r²SCAN gives Al at the Σ13 (431)[-111] symmetric tilt grain boundary in bcc Mo (most stable site, one solute atom per 1.01 nm²) a minimum Al-Mo distance from the solute of 2.53 Å, an Al solute charge from Bader analysis of 1.02 e and an aluminum solute atomic volume from Voronoi analysis of 15.5 Å3.